Computed values

According to PET-MAD-S 1.6 (machine-learned potential), AlBP<sub>2</sub> (P-4m2) (external pressure of 8 GPa) (remark: without LO-TO splitting) has a highest phonon wavenumber at q = 0 (without LO–TO splitting) of 727 cm⁻¹. At the HSE06 level, Ga5AlN6 (Cmmm) shows a lowest zone-center optical phonon frequency (negative if imaginary) of 161.9 cm⁻¹. At the LDA level, tantalum silicide (Ta<sub>2</sub>Si) (I4/mcm) (ε_[100] = +2.4%, uniaxial) shows a lowest zone-center optical phonon frequency (negative if imaginary) of 104.5 cm⁻¹. According to PBEsol, In<sub>6</sub>BiSb<sub>2</sub>Te<sub>2</sub>Se (C2/m) has a transverse sound velocity v<sub>t</sub> of the polycrystalline aggregate of 1.768 km s⁻¹ and a θ<sub>D</sub> from the mean sound velocity of 194.3 K. According to PBEsol, InGa<sub>2</sub>P<sub>2</sub>As (I-4m2) has a transverse sound velocity v<sub>t</sub> of the polycrystalline aggregate of 2.943 km s⁻¹ and a θ<sub>D</sub> from the mean sound velocity of 344.4 K. According to r2SCAN+D3(BJ), Ta<sub>2</sub>MoCB<sub>2</sub> (Pm) has a mean atomic volume of 11 Å3/atom. At the vdW-DF3-opt2 level, Ba<sub>3</sub>AlO<sub>4</sub>F (I4/mcm) shows a mean atomic volume of 17 Å3/atom. According to LDA, SnI2 (C2/m) (remark: without LO-TO splitting) has a highest phonon wavenumber at q = 0 (without LO–TO splitting) of 134 cm⁻¹. At the r2SCAN level, MgCdSn<sub>2</sub>P<sub>2</sub>As<sub>2</sub> (P1) (ε_[100] = +1.5%, uniaxial) shows a lowest zone-center optical phonon frequency (negative if imaginary) of 61.79 cm⁻¹. According to r2SCAN, CdSbS<sub>2</sub>Br (C2/m) has a calculated E<sub>g</sub> of 1.9 eV. At the PET-OMat-S (machine-learned potential) level, sodium cadmium iridium hydride (NaCdIrH<sub>6</sub>) (F-43m) shows a mean atomic volume of 10 Å3/atom. According to PBEsol, Mg2CdZnO4 (R-3m) (remark: doubtful) has a hole eff. mass (directional harmonic avg.) of 1.082 m_0. At the LDA level, CsPbCO<sub>3</sub>F (P-6m2) shows an average ε<sub>∞</sub> of 3.388, a directionally averaged long-wavelength refractive index of 1.841 and a birefringence Δn (n<sub>e</sub> − n<sub>o</sub>) of -0.151. At the GAM level, Pb<sub>4</sub>SnS<sub>4</sub>Se (R-3m) (ε<sub>biax</sub> = -2% in the (0001) plane) shows a strain-induced change in total energy of 6.000 meV atom⁻¹ and a mean biaxial stress (tension positive) of -1.631 GPa. At the PBEsol level, the Cd-Zn-In compound Cd<sub>3</sub>ZnIn<sub>2</sub> (P4/mmm) shows an incompressibility of 53 GPa. According to PET-MAD-S 1.6 (machine-learned potential), zinc indium nitride (Zn<sub>2</sub>InN) (P6<sub>3</sub>/mmc) (remark: doubtful: the cell is unstable against strain in DFT) has an elastic stiffness coefficient c<sub>11</sub> of 132.9 GPa, an elastic stiffness coefficient c<sub>12</sub> of 87.73 GPa, an elastic stiffness coefficient c<sub>13</sub> of 42.08 GPa, an elastic stiffness coefficient c<sub>33</sub> of 125.9 GPa and an elastic stiffness coefficient c<sub>44</sub> of -28.94 GPa.